Calculated properties

rhombohedral zinc hexafluorozirconate (ZnZrF6) (space group R-3, rhombohedral) / PBEsol+U / calculated smallest direct gap: 7.079 eV
LiNbRhAl (space group F-43m) / HSE / calculated smallest direct gap: 1.327 eV / shear modulus (Hill average): 96.50 GPa / Young's modulus (Hill average): 242.9 GPa / elastic constant C11: 253.2 GPa / elastic constant C12: 125.0 GPa / elastic constant C44: 126.9 GPa